DFT results

1. bcc Mo(100) with one adsorbed Ti atom per cell, 159 Å² surface cell: LAK + Boltzmann transport (remark: the same calculation in r2SCAN missed its lab check; the bare face reconstructs in this cell) diffusivity of surface scattering, 1 - p (0 if perfectly specular) 0.716, Δρ·d per surface, thick-film limit 9.63 μΩ cm nm, diffuse electron scattering cross section per defect 13.2 Å², rise in ρd above the clean-surface value, normalised to one defect per nm² 1.77 μΩ cm nm
2. fcc Ir(110) with one adsorbed N atom per cell, 125 Å² surface cell: LAK + Boltzmann transport (remark: the same calculation in r2SCAN missed its lab check) diffusivity of surface scattering, 1 - p (0 if perfectly specular) 0.591, (ρ_film − ρ0)·t/2 for a thick film with two identical surfaces, averaged over current directions 4.19 μΩ cm nm, surface-scattering contribution to the resistivity–thickness product per surface, thick-film limit, current along [11̄0] 3.23 μΩ cm nm, surface-scattering contribution to the resistivity–thickness product per surface, thick-film limit, current along [001] 5.15 μΩ cm nm, diffuse electron scattering cross section per defect 13.5 Å², rise in ρd above the clean-surface value, normalised to one defect per nm² 0.95 μΩ cm nm
3. face-centred cubic rhodium (111) surface carrying one fluorine adatom per surface cell, A = 100 Å² per surface cell: PBEsol + Boltzmann transport (remark: the same calculation in r2SCAN missed its lab check) diffusivity of surface scattering, 1 - p (0 if perfectly specular) 0.743, Δρ·d per surface, thick-film limit 3.88 μΩ cm nm, diffuse electron scattering cross section per defect 12.1 Å², rise in ρd above the clean-surface value, normalised to one defect per nm² 0.63 μΩ cm nm
4. single C atom adsorbed on the bcc W(100) surface in each periodic cell, A = 161 Å² per surface cell: LAK + Boltzmann transport (remark: the same calculation in r2SCAN missed its lab check; the bare face reconstructs in this cell) diffusivity of surface scattering, 1 - p (0 if perfectly specular) 0.652, Δρ·d per surface, thick-film limit 14.96 μΩ cm nm, diffuse electron scattering cross section per defect 46.6 Å², rise in ρd above the clean-surface value, normalised to one defect per nm² 10.69 μΩ cm nm
5. hcp Ru(101̄0) with a F coverage of 7.6 atoms/nm², randomly deposited and annealed, mean of 2 samples, cut with its top layer 0.78 Å above the next, 92 Å² surface cell: PBEsol + Boltzmann transport (remark: the same calculation in r2SCAN missed its lab check) diffusivity of surface scattering, 1 - p (0 if perfectly specular) 0.805, (ρ_film − ρ0)·t/2 for a thick film with two identical surfaces, averaged over current directions 5.46 μΩ cm nm, surface-scattering contribution to the resistivity–thickness product per surface, thick-film limit, current along [12̄10] 7.26 μΩ cm nm, surface-scattering contribution to the resistivity–thickness product per surface, thick-film limit, current along [0001] 3.67 μΩ cm nm
6. Ni-terminated CsCl-type NiAl(111) with a flat, clean surface, primitive surface cell: PBEsol + Boltzmann transport (remark: the same calculation in r2SCAN missed its lab check on pure metals) diffusivity of surface scattering, 1 - p (0 if perfectly specular) 0.774, Δρ·d per surface, thick-film limit 12.12 μΩ cm nm, non-specularity 1 − p of electron scattering, unrelaxed geometry (0 if specular) 0.776, (ρ − ρ_bulk)·d per surface of a thick film in the fully diffuse limit 15.65 μΩ cm nm
7. θ-CuAl₂(110) (Al-term.) + 1 F(ads) per cell, cut with its top layer 1.35 Å above the next (Al) layer, termination variant 1, 163 Å² surface cell: LAK + Boltzmann transport (remark: the same calculation in r2SCAN missed its lab check on pure metals) diffusivity of surface scattering, 1 - p (0 if perfectly specular) 0.486, (ρ_film − ρ0)·t/2 for a thick film with two identical surfaces, averaged over current directions 6.53 μΩ cm nm, surface-scattering contribution to the resistivity–thickness product per surface, thick-film limit, current along [001] 5.46 μΩ cm nm, surface-scattering contribution to the resistivity–thickness product per surface, thick-film limit, current along [11̄0] 7.59 μΩ cm nm, diffuse electron scattering cross section per defect 15.4 Å², rise in ρd above the clean-surface value, normalised to one defect per nm² 2.07 μΩ cm nm